Computed values

IrCuGa2 (P4/mmm); DFT (PBEsol); resistivity times mean free path, ρλ (in the basal plane) 19.05 10⁻¹⁶ Ω m²; resistivity times mean free path, ρλ (along c) 8.867 10⁻¹⁶ Ω m²
W3Nb2 (R-3m); DFT (r2SCAN); resistivity times mean free path, ρλ (in the basal plane) 9.529 10⁻¹⁶ Ω m²; resistivity times mean free path, ρλ (along c) 11.13 10⁻¹⁶ Ω m²; Poisson's ratio (Hill average) 0.327; longitudinal speed of sound in a polycrystal 5.150 km/s; transverse speed of sound in a polycrystal 2.613 km/s; elastic Debye temperature 341.5 K
rock salt niobium monocarbide, -0.75% uniaxial strain along [001]; DFT (r2SCAN); resistivity times mean free path, ρλ (in the basal plane) 7.182 10⁻¹⁶ Ω m²; resistivity times mean free path, ρλ (along c) 7.065 10⁻¹⁶ Ω m²; energy relative to the unstrained cell 1.245 meV/atom; uniaxial stress, positive in tension -4.891 GPa
face-centered cubic titanium, +1.6% biaxial strain in the (111) plane, other dimensions held; DFT-LDA; resistivity times mean free path, ρλ (in the basal plane) 5.261 10⁻¹⁶ Ω m²; resistivity times mean free path, ρλ (along c) 5.568 10⁻¹⁶ Ω m²
W2Ta (I4/mmm), on the lattice of W2Mo; DFT (PBEsol); resistivity times mean free path, ρλ (in the basal plane) 8.777 10⁻¹⁶ Ω m²; resistivity times mean free path, ρλ (along c) 9.844 10⁻¹⁶ Ω m²
Ru2Ti3 (I4/mmm); DFT (PBEsol); resistivity times mean free path, ρλ (in the basal plane) 10.16 10⁻¹⁶ Ω m²; resistivity times mean free path, ρλ (along c) 69.98 10⁻¹⁶ Ω m²; Poisson's ratio (Hill average) 0.280; longitudinal speed of sound in a polycrystal 6.532 km/s; transverse speed of sound in a polycrystal 3.609 km/s; elastic Debye temperature 491.2 K
Ti2CuAl (P4/mmm); DFT (PBEsol); resistivity times mean free path, ρλ (in the basal plane) 6.075 10⁻¹⁶ Ω m²; resistivity times mean free path, ρλ (along c) 14.12 10⁻¹⁶ Ω m²
Ta2MoN3 (P-6m2); DFT (PBEsol); resistivity times mean free path, ρλ (in the basal plane) 10.79 10⁻¹⁶ Ω m²; resistivity times mean free path, ρλ (along c) 16.25 10⁻¹⁶ Ω m²; Poisson's ratio (Hill average) 0.262; longitudinal speed of sound in a polycrystal 6.929 km/s; transverse speed of sound in a polycrystal 3.935 km/s; elastic Debye temperature 596.6 K